Calculated properties

AuNa2Sb in Cmcm, temperature: 600, bands: hse06, doping: 19 by Boltzmann transport at a constant relaxation time (r2SCAN's bands fitted to HSE06's, with spin-orbit coupling) -> thermopower at n = 10¹⁹ cm⁻³ and T = 600 K within the constant scattering time approximation -294 μV K⁻¹, electron conductivity effective mass at 600 K and a carrier concentration of 10¹⁹ cm⁻³ 0.24 mₑ, n-type complexity factor N_v*K* at 600 K and n = 10¹⁹ cm⁻³ 2.9, n-type PF_max (600 K, τ = 10 fs) 18.1 μW/(cm K²), maximum n-type power factor along the best axis at 600 K (τ = 10 fs) 41.9 μW/(cm K²), n-type power factor anisotropy at 600 K (best-axis peak over worst-axis value at the same doping) 9.5
double perovskite TbNaCs2Cl6 by r2SCAN+rVV10 -> bulk modulus B_0 25 GPa